First-principles data

Q: What does r2SCAN give for Gd7TmGa8O24 (space group Cm) (remark: 4f moments left out; the magnetic order is undecided)?
A: The total magnetic moment per atom is 0.17 μB/atom.

Task: estimate the r2SCAN result for pyrochlore indium disilicate.
Answer: formation energy per atom -2.40 eV/atom

Q: What does r2SCAN give for the (110) face of FeCo4Ga3 (space group P4/mmm)?
A: The surface energy is 1.80 J/m^2.

Q: What does r2SCAN give for MgPd2In3 (space group Cmcm)?
A: The G-modulus is 40 GPa and the tensile modulus is 101 GPa.

Task: estimate the r2SCAN+rVV10 result for KGaGeS4 (space group P2_1).
Answer: formation energy per atom -0.91 eV/atom

Q: What does PBEsol give for Nb2BN (space group Cmcm)?
A: The average volume per atom is 10.8 Å3/atom.

Q: What does r2SCAN give for Hf2Cu2Ga3 (space group I4/mmm)?
A: The G-modulus is 35 GPa and the tensile modulus is 95 GPa.

Q: What does r2SCAN give for the (011) face of PaSbO5 (space group Cmce)?
A: The surface energy is 1.00 J/m^2.

Task: estimate the r2SCAN result for the (001) face of CaPt2Al2 (space group I4/mmm).
Answer: surface energy 1.28 J/m^2

Q: What does RPBE against the same mixture relaxed again give for Li3BaAg (space group P2_1/m) (compare: mixture)?
A: The RPBE energy relative to the mixture of competing phases is 25 meV/atom.

Q: What does r2SCAN+rVV10 give for Na24LaEr7Br48 (space group P-1)?
A: The formation energy per atom is -1.93 eV/atom.

Task: estimate the r2SCAN+rVV10 result for PtSe (space group P42/mmc).
Answer: total magnetic moment per atom 0.00 μB/atom

Q: What does r2SCAN+rVV10 give for 10H-silicon carbide (space group P3m1)?
A: The formation energy per atom is -0.32 eV/atom.
Experimentally, SiC (phase not stated) has a formation enthalpy of -65.3 kJ/mol (298 K).

Task: estimate the G₀W₀@r2SCAN result for gallium(III) telluride (space group Cc).
Answer: calculated G₀W₀ quasiparticle band gap 1.59 eV
In experiments on Ga2Te3 (F-43m), the band gap is 1.1 eV (298 K).

Q: What does r2SCAN (on a learned potential's structures, which DFT didn't relax again where its forces were small, with any size correction from that potential's own relaxations) give for tetragonal strontium hafnate?
A: The oxygen vacancy migration energy for three-dimensional diffusion is 0.70 eV.

Task: estimate the band alignment (HSE06, as a correction to r2SCAN+rVV10) result for the (100) face of LiHgAsO4 (space group Pnma) (against: GaAs).
Answer: conduction-band discontinuity with respect to GaAs (HSE06 hybrid functional, lowest-energy surface) -1.05 eV, HSE06 valence band offset (hole barrier) from GaAs at the most stable surface 2.09 eV and barrier height min(Φe, Φh) from GaAs at the HSE06 level -1.05 eV

Task: estimate the r2SCAN result for the (301) face of Cd2SiS4 (space group I-42m).
Answer: surface energy 0.38 J/m^2

Q: What does B3LYP give for La16Bi15InO48 (space group R3)?
A: The calculated Eg is 4.31 eV.

Task: estimate the r2SCAN result for Sc3AsTe2 (space group C2/m).
Answer: elongation ratio of the Wulff shape 1.01, ECS flatness 1.001, fraction of the Wulff shape covered by the predominant {hkl} family 67 %, mean specific surface energy of the Wulff polyhedron 0.50 J/m^2, ΔEf (5 nm particle) -1.327 eV/atom and sphericity of the equilibrium crystal shape 0.81

Q: What does r2SCAN give for the (021) face of Ag16In15GaSe16S16 (space group C2)?
A: The surface energy is 0.43 J/m^2.

Q: What does r2SCAN give for HfZr3BN3 (space group Pm-3m)?
A: The formation energy per atom is -1.66 eV/atom.

Q: What does r2SCAN+U give for trirutile LiFe2F6 (space group P4_2nm)?
A: The total magnetic moment per atom is 0.00 μB/atom.

Q: What does r2SCAN+rVV10, against HSE06's band edges give for interstitial Al in Ag2HgSiTe2Se2 (space group C2)?
A: The ionisation energy of the defect's deepest level with respect to the closer band edge is 0.39 eV.

Task: estimate the r2SCAN+rVV10 result for Ge3Te2Se (space group P3m1).
Answer: calculated Eg 0.56 eV

Q: What does r2SCAN give for Ti3Mn2Hg (space group P4/mmm)?
A: The ρ_calc is 7.83 g/cm^3, the signed distance to the hull of all other phases (positive above) is -2 meV/atom, the E_coh is 3.62 eV/atom and the D(EF) is 0.78 per eV per atom.

Q: What does the study of doping limits (r2SCAN, against HSE06's band edges) give for SrY2Se4 (space group Pnma)?
A: The n-type doping limit below the conduction band minimum is -0.47 eV and the p-type Fermi-level pinning energy above the valence-band maximum is -0.10 eV.

Task: estimate the r2SCAN result for the (001) face of LuU2O2Se3 (space group I4/mmm).
Answer: surface energy 0.61 J/m^2

Task: estimate the r2SCAN+rVV10 result for La2Ge5 (space group Cmmm).
Answer: G-modulus 32 GPa and tensile modulus 83 GPa

Task: estimate the r2SCAN+U result for Na3MoO4 (space group P-1) (remark: the magnetic order is undecided).
Answer: largest atomic magnetic moment 0.50 μ_B, magnetization 0.12 T and FM stabilisation energy against the most favourable competing order 0.2 meV per magnetic atom

Q: What does r2SCAN give for the (10-11) surface of K4Hf5O12 (space group P-3m1)?
A: The VBM depth below vacuum is 4.87 eV.

Q: What does r2SCAN give for NaMgSb (space group P4/nmm)?
A: The E_form of the lowest-energy stoichiometric antisite pair is 1.35 eV.

Task: estimate the vdW-DF3-opt2 result for Sb4AsTe7 (space group P-3m1).
Answer: ρ_calc 6.43 g/cm^3, signed distance to the hull of all other phases (positive above) 36 meV/atom and D(EF) 0.49 per eV per atom